DFT results

Ag₅CuGaSn (space group No. 25) / revPBE / cell volume per atom: 18 A^3/atom
ZrSSe, sheet / HSEsol / computed bandgap energy: 1.3 eV